Computed values

VN (P-6m2), Fe interstitial migration | optB86b-vdW on r2SCAN geometries (remark: not checked against measurements) | E_m (3D): 2.10 eV | solution energy at the highest saddle point, relative to bulk Fe: 9.47 eV
TaB2 (P6/mmm), Ca migration by the vacancy mechanism, on Ta's site, paired with a vacancy of Ta | optB86b-vdW on r2SCAN geometries (remark: not checked against measurements; activation energies built on it missed their lab check) | migration energy in the (001) plane: 6.35 eV | upper bound on the barrier to 3D long-range migration, E_m: 9.27 eV | energy of the highest solute–vacancy exchange transition state above the lowest-energy solute–vacancy pair: 4.91 eV